Simulation summary

At the Meep, on r2SCAN+U with the gap of HSE06 level, Cu$_{4}$Co$_{3}$AlO$_{8}$ (copper cobalt aluminum oxide) in R$\bar{3}$m, No. 166 shows a polarization extinction ratio (PER) of the wire grid at 248 nm of 64.7 dB. At the r2SCAN+rVV10 with the gap of HSE06, with independent particles level, Bi$_{14}$O$_{26}$Te$_{7}$ in Fmm2, No. 42 shows a film k at 248 nm of 1.70 and an index of refraction of the film at 248 nm of 2.58. At the Boltzmann equation in r2SCAN, with Zn's mass set to 9 level, ZnB2O4 in I-4 (temperature: 300, mass of: Zn, mass: 9.0) shows a wave-like tunneling fraction of the lattice thermal conductivity at 300 K from the Boltzmann transport equation in r2SCAN with the mass of one element altered of 0.33 %, a four-phonon contribution to the total scattering rate of heat-carrying phonons at 300 K with one element's mass modified (BTE, r2SCAN) of 3.0 %, a κ-weighted median phonon MFP at 300 K with mass substitution on one element (Boltzmann transport, r2SCAN meta-GGA) of 102.0 nm, a κ$_{L}$ along a at 300 K (BTE, r2SCAN, one element's mass modified) of 60.47 W/(m·K), a r2SCAN lattice thermal conductivity κ$_{lat}$ in the b direction at 300 K from the Boltzmann transport equation with one element's mass altered of 60.47 W/(m·K) and a c-axis lattice thermal conductivity at 300 K from the Boltzmann transport equation in r2SCAN with the atomic mass of one element altered of 60.20 W/(m·K). At the DFT (r2SCAN) level, Al$_{3}$Ge (aluminum germanide) in Cmcm, No. 63 shows a spin polarization P of the electric current (P < 0 for minority spin) of 0.00 %, a minimum plasma frequency over all directions of 1.28 eV, an intraband plasma frequency maximised over crystal directions of 8.21 eV, a ρ × λ of 12.5 10⁻¹⁶ Ω m², a best-axis ρλ product of 7.9 10⁻¹⁶ Ω m² and a ρλ along the worst axis of 160.2 10⁻¹⁶ Ω m². At the DFT (r2SCAN) level, Ac$_{2}$O$_{3}$ (actinium oxide) in P$\bar{3}$m1, No. 164 (remark: without LO-TO splitting) shows a maximum zone-center phonon frequency (no LO-TO splitting) of 421 cm⁻¹. At the DFT (r2SCAN) level, Ti2TaVC4 in R-3m (no spin) shows an enthalpy of formation of -0.8 eV/atom. At the Boltzmann equation in PET-MAD, on a structure that the potential relaxed and DFT didn't level, RbAlO$_{2}$ (rubidium aluminum oxide) in Pbca, No. 61 (temperature: 300) shows a relative weight of the Wigner coherence term in κ$_{lat}$ at 300 K (BTE with an ML interatomic potential) of 56.32 %, a Γ$_{4ph}$/Γ$_{total}$ of heat-carrying modes (300 K, BTE, ML potential) of 16.3 %, a mean free path above which phonons carry half of the heat at 300 K (Boltzmann transport, machine-learned potential) of 1.4 nm, a κ$_{ph}$(300 K) along a from Boltzmann transport with a machine-learned force field of 1.74 W/(m·K), a lattice thermal conductivity along the b axis at 300 K from the Boltzmann transport equation with a machine-learning potential of 2.03 W/(m·K) and a c-axis phonon thermal conductivity κ$_{ph}$ at T = 300 K (Boltzmann transport equation, MLFF) of 1.93 W/(m·K). According to DFT (r2SCAN), Sc2PtB3C3Bi in R3 (temperature: 300) has a c-axis lattice thermal conductivity at 300 K from the Boltzmann transport equation with r2SCAN of 3.84 W/(m·K). According to DFT (r2SCAN), Cs2PaUO6 in Fm-3m (remark: the magnetic order is undecided) has a magnetic moment per atom of 0.1 μB per atom. According to hybrid DFT (HSE06), MoInZnNaN$_{4}$ in Pc, No. 7 has a HSE06 Raman shift of the most intense line of 910 cm⁻¹, a dS/dΩ of the strongest Raman line with ω > 50 cm⁻¹ (HSE06) of 418.6 10⁻⁹ per cm and steradian, a total Raman scattering efficiency above 50 cm⁻¹ (HSE06, LO modes excluded) of 1611.7 10⁻⁹ per cm and steradian, an area of the dominant Raman line normalised to that of the whole spectrum, from the HSE06 hybrid functional of 26 % and a maximum phonon frequency ω$_{max}$ at Γ (HSE06, no NAC) of 910 cm⁻¹. According to DFT (PBEsol), PbNb$_{6}$S$_{8}$ (lead niobium sulfide) in P$\bar{3}$, No. 147 has a calculated bandgap energy of 0.0 eV. At the DFT (PBEsol) level, Hf$_{2}$B$_{2}$N in R$\bar{3}$m, No. 166 shows a crystal density of 12.48 g/cm3, a signed distance to the hull of all other phases (positive above) of 49 meV per atom and a density of states at the Fermi energy of 0.20 per eV per atom.